C36 Co₂Ta [P6₃/mmc] / DFT (r2SCAN) (remark: the magnetic order is undecided) / largest atomic moment 1.63 μB / magnetisation 0.98 T / size of the spin polarisation at Fermi level 19 % / lead of parallel spins over the best other order 3 meV per magnetic atom